Calculated properties

ωB97M-V/SMD//B3LYP-D4 run on second transition state in the aqueous cleavage of the Si-H bond of SiH2(GeH3)-H (a cluster model of SiGe) by NH2O⁻, 3 further explicit waters, etchant at 1 mol/L, associative path; at this point: Si-H breaks and H transfer finished: Wiberg bond index of the Si–H bond to the leaving group = 0.19, charge of the central Si in Knizia's intrinsic atomic orbital scheme = 0.79 e, IAO charge on the leaving H = -0.27 e
TASK on r2SCAN geometries run on BAs (F-43m) with C on 6.25% of the B sites (2.3×10²¹ cm⁻³), periodic array of neutral dopants, at the undoped r2SCAN lattice, no spin-orbit coupling (remark: not checked against measurements; the band is ill-defined at some k-points; the mass is rough, as the band is strongly mixed) finished: carrier group velocity at the Fermi surface divided by that of the pristine host band, corrected for the array's zone folding = 0.89
r2SCAN with a full core hole run on a-Ga-Zn-O (cation ratio Ga:Zn = 1:5), O atom (neighbours Ga at 1.78 Å (which has 4 O), Ga at 1.83 Å (4 O), Zn at 2.00 Å (4 O)), defect-free, quenched sample 1, 1 eV broadening, energy scale calibrated to ZnO's measured peak (remark: not checked against measurements; a learned potential made the glass) finished: maximum cross-section σ_max of the 1st of 3 O K-edge absorption peaks = 1.14 Mb, peak absorption cross section at the oxygen K edge (2nd peak out of 3) = 0.62 Mb, photoabsorption cross-section σ at the 3rd of 3 O K-edge peaks = 0.38 Mb
r2SCAN ΔSCF on r2SCAN+rVV10 geometries run on bare bixbyite In2O3(111), O atom (in HO2; bonded to H and O, and to In of the surface) of reacted H2O2 (split into HO2 (on In) and H (on O)), coverage 0.56 per nm² (remark: other products may be lower) finished: initial-state O 1s chemical shift referenced to the substrate signal = 2.94 eV
rev-vdW-DF2 run on HCl* on Si-precovered Ni-terminated δ-Ni2Si(100) (cell axes ordered b < a < c, 15.3 Si per nm²), 1.05 nm² cell finished: net Bader charge of the adsorbate = -0.09 e, adsorption-induced work function shift Δφ = 0.14 eV, harmonic ν_max of the adsorbate = 2124 cm⁻¹
r²SCAN run on hexagonal La2O3 (space group P-3m1), diffusion of interstitial Pt, path: the lowest for long-range travel within one plane, charge +2 (remark: not checked against measurements) finished: migration barrier = 1.89 eV
ωB97X-D3(BJ) run on the transition state of the gas-phase protolysis Ta(NH2)Br4 + NH3 → Ta(NH2)2Br3 + HBr, singlet path, step 2 of 2 finished: imag. freq. (abs. value) = 641 cm⁻¹, overall charge on the first reactant's atoms by Hirshfeld (stockholder) partitioning = -0.08 e
r²SCAN run on a-In–Ga–Zn–O with cation ratio In:Ga:Zn = 10:1:1, O atom (bonded to 3 In and 1 Zn; 3.96 Å from the defect) at an O vacancy (charge +2; the missing O was bonded to 4 In; nearest metals In at 2.1 Å, In at 2.2 Å, In at 2.5 Å, In at 2.7 Å and In at 3.0 Å) (remark: not checked against measurements; a learned potential made the glass; includes a lasting rearrangement of the glass; without the cell's charged background, about 0.2 eV higher per unit of positive charge; with the core hole its sign may differ) finished: O 1s BE shift (initial state only) vs. mean O BE of the defect-free film = -0.04 eV, initial-state ΔBE(O 1s) vs. the same atom without the defect = 0.42 eV
PBEsol run on a-InGaZnO4 terminated by OH at an areal density of 6.9 nm⁻², band of the torsion of OH bonded to Ga (one mode per cell) at the reacting site after the step O-H* + O-AlMe2* → (O)2AlMe* + CH4 (earlier: AlMe3 monomer binds at O-H and loses Me as CH4), 1.2 nm² cell (remark: not checked against measurements; one small patch, and a learned potential made the glass; another conformer than in r2SCAN+rVV10; the product may have lower forms) finished: surface-normal component of the infrared intensity per cell = 14 km/mol
rev-vdW-DF2 run on Rh(C2H4)2(acetylacetonate) adsorbed on the Rh(111) surface pre-covered by 10.2 H atoms per nm², 1.57 nm² cell, acac: acetylacetonate finished: net Bader charge of the adsorbate = -0.31 e, adsorption-induced work function shift Δφ = -1.02 eV, harmonic ν_max of the adsorbate = 3111 cm⁻¹
r2SCAN+rVV10 run on hydroxylated monoclinic HfO2(-111), with 2.3 terminal OH and 2.3 bridging OH per nm², band of the symmetric C-H stretch of CH3 bonded to C (2 modes per cell) at the reacting site after the step O-H* + GaEt3 → O-GaEt2* + C2H6, 1.3 nm² cell (remark: the product may have lower forms) finished: average interatomic distance in the bonds that stretch = 1.098 angstrom, longitudinal interatomic force constant (Cartesian IFC) of the bond = 28.3 eV/Å²
r2SCAN+rVV10 run on Sc substituting for Ti at the 180° domain wall on (100) in tetragonal BaTiO3, with a and b clamped to SrTiO3, charge -1, defect at (0.5, 0.5, 0.5) of the non-polar parent's cell, one defect per 65 Å² of wall finished: minimum bond length at Sc in the minimum-energy configuration at the domain wall = 2.03 angstrom, net Bader charge of Sc at its preferred position at the wall = 2.07 e, shortest scandium bond in the energetically preferred domain = 2.03 angstrom, q_Bader(Sc) in the preferred domain = 2.07 e
harmonic transition-state theory on optB88-vdW//rev-vdW-DF2 run on decomposition of adsorbed AlH(CH3)2 to adsorbed Al(CH3)2 and adsorbed H on aluminum-terminated θ-CuAl2(001) with 6.8 preadsorbed iodine atoms per square nanometer, 1.46 nm² cell (remark: the same calculation in rev-vdW-DF2 missed its lab check on clean surfaces' barriers; the surface itself rearranges; an adsorbed state may be short-lived; the layer rearranges into a higher form than its reference, and a lower one may exist) finished: log10(k_1/s⁻¹), forward step, T = 200 °C = 5.5, log10(k_1/s⁻¹), forward step, T = 300 °C = 6.8, log10(k_1/s⁻¹), forward step, T = 400 °C = 7.8
LDA on rescaled PBEsol geometries run on cubic Pt (space group Fm-3m), solute element Fe at the (111)-oriented free surface, unreconstructed, with the B step (close-packed, with a triangular microfacet), on the vicinal (332) surface with terraces 12.8 Å wide, one Fe per 8.3 Å of step, relative to Fe in place of a top-layer Pt atom in the terrace's middle (remark: not checked against measurements) finished: site energy E_site of an impurity substituting for a host Pt atom in the step-edge row = -0.06 eV, site energy for substitution of a top-layer Pt atom at the foot of the step = -0.03 eV, energy of the adatom site at the step, with the extra Pt atom at its bulk chemical potential = 0.38 eV, relative energy of the adatom-on-terrace configuration (additional Pt atom taken at the bulk energy per atom) = 1.16 eV
r2SCAN+rVV10 run on SiH2Cl2 adsorbed on AlN(10-10), with one F on each top Al and one H on each top N, coverage 1.08 per nm², intact (remark: at best metastable, as a reacted form is lower in r2SCAN+rVV10) finished: minimum non-bonding separation of adsorbate Cl from surface H = 2.75 angstrom, maximum adsorption-induced Si–Cl bond length change = 0.009 angstrom, maximum adsorption-induced Si–H bond length change = -0.005 angstrom
HSE06 on r2SCAN geometries run on amorphous In-Zn oxide (In:Zn = 1:5), In atom (bonded to 6 O; 2.92 Å from the defect) at interstitial H (charge -1; as a hydroxyl; nearest metals Zn at 2.5 Å, Zn at 2.5 Å, Zn at 2.6 Å, Zn at 2.7 Å and In at 2.9 Å) (remark: such values missed their lab check, which had only other elements; a learned potential made the glass; it may ionize in a larger cell; metals trap two of the electrons, and in HSE06 such forms are almost never as stable as charge +1; includes a lasting rearrangement of the glass) finished: quadrupole coupling constant C_Q of ¹¹⁵In = -153 MHz